First-principles data

When K1 Pt2 Se3 (R3̄m) is calculated with strained cells' stresses (r2SCAN+rVV10), the longitudinal modulus CL as entered in AMSET is 59 GPa.